optB88-vdW//rev-vdW-DF2 run on the reaction Ru(hfac)2(CO)2* → Ru(hfac)2(CO)* + CO* on Ru(0001) precovered with 5.0 H per nm², 1.59 nm² cell, hfac: hexafluoroacetylacetonate (remark: the same calculation in rev-vdW-DF2 missed its lab check on clean surfaces' barriers; the search may have missed a lower arrangement of the layer; any barrier to entering the layer is left out) finished: TS energy vs. gas-phase reactant = -2.96 eV